Simulation summary

Formula & Space group & Case & Functional & Remark & ⁹¹Zr anisotropic hyperfine coupling constant b (A∥ = a + 2b) [MHz] \\
\hline
monoclinic ZrO2 & P21/c & Nb on Zr's site next to Sr on Zr's site, charge -2, spin 1/2, about C1 symmetry, nucleus: Zr with 7 O at 2.06 to 2.27 Å, 3.41 Å from the atom with the most spin & PBEsol on HSE06 geometries & hardly checked against measurements for such a metal; the isotropic part lacks core polarization & -0.60 \\
cubic Y$_2$O$_3$ & Ia$\bar{3}$, No. 206 & zirconium–calcium complex (ZrY–CaY), charge -1, spin 1/2, on the Y site with 6 O at a mean 2.28 Å and the Y site with 6 O at a mean 2.28 Å, about C1 symmetry, nucleus: Zr with 6 O at 2.14 to 2.29 Å, part of the defect and with the most spin & r2SCAN on HSE06 geometries & hardly checked against measurements for such a metal; the isotropic part lacks core polarization; in a test radical the isotropic part was over 25% off the all-electron value & -8.99 \\
zircon-type ZrSiO$_4$ & - & vacancy–fluorine complex (VO–FO), charge 0, spin 1/2, about Cs symmetry, nucleus: Zr with 7 O at 2.10 to 2.29 Å, 3.01 Å from the atom with the most spin & r2SCAN on HSE06 geometries & hardly checked against measurements for such a metal; this charge is never the stable one; the orbital term is left out, and may be large; the isotropic part lacks core polarization; in a test radical the isotropic part was over 25% off the all-electron value & -2.94 \\
polar orthorhombic HfO$_2$ & Pca2$_1$, No. 29 & zirconium–carbon complex (ZrHf–CO), charge +1, spin 1/2, on the O site with 4 Hf at a mean 2.18 Å, about C1 symmetry, nucleus: Zr with 7 O at 1.97 to 2.80 Å and 1 C at 2.25 Å, part of the defect, 2.25 Å from the atom with the most spin & r2SCAN on HSE06 geometries & the electron may be partly the host's own; the isotropic part lacks core polarization; in a test radical the isotropic part was over 25% off the all-electron value & -0.47 \\
HfZrO$_4$ & Pc, No. 7 & oxygen–silicon complex (O$_{i}$–Si$_{Hf}$), polar orthorhombic phase, Hf and Zr in alternate (001) planes, charge +1, spin 1/2, about C1 symmetry, nucleus: Zr with 7 O at 2.03 to 2.31 Å, 2.91 Å from the atom with the most spin & r2SCAN on HSE06 geometries & this charge is never the stable one; the isotropic part lacks core polarization; in a test radical the isotropic part was over 25% off the all-electron value & -1.74 \\